DFT results

With LAK on r²SCAN geometries, we obtain for an O atom (bonded to 3 Ga at 1.83 to 1.95 Å) in amorphous 2:3:1 indium-gallium-zinc oxide (defect-free, quenched sample 8) (remark: such values missed their lab check; a learned potential made the glass) a C_Q(¹⁷O) of 5.06 MHz.

Calculations on an O atom (bonded to 3 Ga at 1.87 to 1.90 Å) in amorphous 1:4:1 indium-gallium-zinc oxide (defect-free, quenched sample 8) with r²SCAN with semicore states (remark: such values missed their lab check; a learned potential made the glass) yield a C_Q(¹⁷O) of 6.59 MHz.

With r²SCAN with semicore states, we obtain for an O atom (bonded to 2 In and 2 Ga at 1.90 to 2.43 Å) in amorphous 3:2:1 indium-gallium-zinc oxide (defect-free, quenched sample 4) (remark: such values missed their lab check; a learned potential made the glass) a C_Q(¹⁷O) of 3.69 MHz.

With r²SCAN with semicore states, we obtain for an O atom (bonded to 1 In, 1 Ga and 2 Zn at 1.98 to 2.13 Å) in amorphous 2:1:2 indium-gallium-zinc oxide (defect-free, quenched sample 6) (remark: such values missed their lab check; a learned potential made the glass) a C_Q(¹⁷O) of -2.34 MHz.